r²SCAN+rVV10 gives Sb substituting for Ir in ZnIrF6 (R-3) (1 in 4) a total magnetic moment per cell of 2 μB and a maximum spin magnetic moment on a single atom of 0.399 μB.
vdW-DF-cx gives Ta3Sn (Pm-3n) (remark: doubtful: it includes the strain energy of another functional's geometry) an E$_{form}$ of -0.03 eV per atom.